| formula | symmetry | system | method | electron affinity [eV] |
|---|---|---|---|---|
| Ra2CaSeO6 | Fm-3m | (110) surface, 8.8 Å film | HSE06 | 2.9 |
| Ga4AlAs3Sb2(11-20) slab | No. 160 | 4.1 Å thin film | PBEsol | 3.8 |
| Cd6S2Se3Te | P31m | (10-10) surface, 19.3 Å film | LDA | 4.9 |
| Zr3N4(11-20) slab | No. 166 | 5.1 Å thin film | HSE06 | 2.1 |
| RaI4(100) slab | No. 2 | 17.4 Å thin film | r2SCAN | 4.0 |
| AgNO3(001) slab | No. 18 | 10.2 Å thin film | HSEsol | 3.7 |
| Y2CF2 | - | (11-20)-oriented film, around 7 Å in thickness, indices relative to the ordered structure's axes, outermost Y exchanged for Sc | PBEsol | 2.3 |
| CaV2O6(001) slab | No. 15 | 8.3 Å thin film | PBEsol | 4.3 |
| Rb3OI(11-20) slab | No. 194 | 11.6 Å thin film | HSE06 | 1.0 |
| ordered GaP0.6As0.4(010) slab | No. 8 | 5.9 Å thin film | r²SCAN+D3(BJ)-ATM | 4.9 |
| AgIn2PSe2 | I-4m2 | (100) surface, 4.2 Å film | r2SCAN | 4.1 |
| FrLuS2(11-20) slab | No. 166 | 9.9 Å thin film | LDA | 2.3 |